Computed values

formula; case; theory; remark; potential energy gained by the system at time 135.5 fs [eV]; potential energy gained by the system at time 186.9 fs [eV]; potential energy gained by the system at time 236.4 fs [eV]; potential energy gained by the system at time 310.3 fs [eV]; potential energy gained by the system at time 359.8 fs [eV]; potential energy gained by the system at time 403.7 fs [eV]
bare Pt(111); one impact of a neutral 6.8 eV Xe atom, incident at 45° from the normal, on a line that passes 1.61 Å from Pt at the top and 0.84 Å from Pt at the top, slab at 0 K, depths below the host's highest atom, negative above it; r2SCAN molecular dynamics; one trajectory, not a mean; 1.34; 1.30; 1.22; 0.90; 0.89; 0.90